Computed values

formula, symmetry, case, method, average volume per atom [Å³ per atom]
ordered MoSe1.25S0.75, Cm, +1% uniaxial deformation along [010], LDA, 18.8
Mo3Re7, P3m1, at 5 GPa, SevenNet-l3i5 (machine-learned potential), 15.2
HgBa2CuO4, P4/mmm, +1.5% uniaxial deformation along [100], PBEsol, 18.0
ordered Ge1.5Si1.5N4, P3, -, PBEsol, 11.6
CoBN2, P-6m2, -, LDA, 10.2
GaAlAsBi, Pmm2, -, PET-OMAD-S (machine-learned potential), 27.0
CdCu3S4, P4mm, -, rev-vdW-DF2, 19.1
MgZrO3, I4/mcm, -, MACE-MPA-0 (machine-learned potential), 13.0